Simulation summary

Hg2Mg2S3Te (Cm)
functional: LDA
remark: doubtful: it includes the strain energy of another functional's geometry
ΔEf: -0.73 eV/atom

Nb3Cu (Pm-3n)
functional: PBEsol
lowest ω_opt(Γ) (< 0 if imaginary): 97.86 1/cm

C16H11ClO (P1, no. 1), ε_biax = +1% in the (001) plane
functional: HSE06+BSE
binding energy of the lowest zero-momentum exciton: 1.917 eV
E_opt (first bright exciton): 2.283 eV

tialite (Al2TiO5), uniaxial [001] strain of -1%
functional: HSE06
calculated E_gap: 4.69 eV

CaLaAgS2Se (Cmcm, no. 63)
functional: HSE06
calculated E_gap: 2.58 eV

Ca2CuF8 (C2/m, no. 12)
functional: r2SCAN
a: 9.480 Å
b: 7.189 Å
cell length c: 4.439 Å
density ρ: 3.457 g/cm³
average nearest-neighbor distance: 1.976 Å
β (conventional cell): 110.1 degrees

Mg2LiCd3Cu2 (C222, no. 21)
functional: AM05
mean density of states in a window of roughly ±0.2 eV centred on EF: 0.243 states/eV per atom

C12H4Br4Se2S4 (P-1, no. 2)
functional: r2SCAN+rVV10
V/N: 16.1 A^3/atom

SrTiH4 (R-3m, no. 166)
functional: HISS
calculated E_gap: 0.00 eV

CrPd8 (I4/mmm), spins ferromagnetic
functional: HSE06
remark: doubtful: it includes the strain energy of another functional's geometry
ΔEf: -0.13 eV/atom

V3PdN (Pm-3m, no. 221)
functional: HSE06
remark: without LO-TO splitting
highest-frequency Γ mode without LO–TO splitting: 745 1/cm

La4AgZn2Al (C2)
functional: PBEsol
ΔEf: -0.27 eV/atom

tetragonal perovskite BaTiO3, [100]–[001] shear strain: +3.6%
functional: AK13
optical absorption threshold at 10 per micron: 3.232 eV
reflectance (589 nm): 18.14 %
refractive index n (λ = 589 nm): 2.484
imaginary part of the refractive index at 589 nm: 0.000
refractive index n (λ = 193 nm): 2.047
imaginary part of the refractive index at 193 nm: 1.054
experimental value: unstrained BaTiO3 (perovskite, P4mm): refractive index 2.4

ordered Mg0.125Hg0.875S0.5Se0.5 (P3m1, no. 156), ε_biax = +1.2% in the (11-20) plane
functional: r2SCAN
V/N: 27.7 A^3/atom

HfCuPb (Pnma, no. 62)
functional: rSCAN
mean density of states in a window of roughly ±0.4 eV centred on EF: 0.498 states/eV per atom

wolframite InTaO4 (P2/c), -2% uniaxial strain along [100]
functional: PBEsol
lowest ω_opt(Γ) (< 0 if imaginary): 105.8 1/cm
direction-averaged optical dielectric constant: 4.934
direction-averaged n(0): 2.221

18R-ZnS
functional: LDA
calculated E_gap: 2.40 eV
experimental value: ZnS (sphalerite, F-43m): band gap 3.6 eV

Ta3NbO10 (Cm), -0.8% biaxial strain in the (001) plane
functional: HSE06
a: 7.604 Å
b: 7.632 Å
cell length c: 6.822 Å
density ρ: 6.957 g/cm³
average nearest-neighbor distance: 1.912 Å
shortest O–neighbor distance in the first coordination shell: 1.864 Å

ordered In0.4Al0.6As0.8Sb0.2 (I-4m2, no. 119)
functional: HSE06
V/N: 26.2 A^3/atom

CuAlO2 (C2)
functional: PBEsol
average distance from the Al site to its 4 nearest neighbors: 1.775 Å

Mn2SbBi (R-3m, no. 166)
functional: PBEsol+SOC
mean density of states in a window of roughly ±0.2 eV centred on EF: 0.494 states/eV per atom
largest local spin magnetic moment μ_spin: 3.854 μB
maximum on-site orbital magnetic moment (absolute value): 0.067 μB

CaPb3Ge2O8 (C2, no. 5), uniaxial [010] strain of +1%
functional: r2SCAN
remark: doubtful
hole effective mass (harmonic mean over directions): 1.657 m₀

Ca2LuPt7P3 (I-4m2, no. 119)
functional: SevenNet-l3i5 (machine-learned potential)
remark: without LO-TO splitting
highest-frequency Γ mode without LO–TO splitting: 368 1/cm

Ti3NbRu3Co (P4mm, no. 99)
functional: PBEsol
elastic stiffness c13: 168.4 GPa
elastic stiffness c33: 333.0 GPa
elastic stiffness c44: 82.22 GPa
largest local spin magnetic moment μ_spin: 1.205 μB
Hill-averaged Poisson ratio: 0.323
longitudinal sound velocity vl (polycrystalline): 6.231 km/s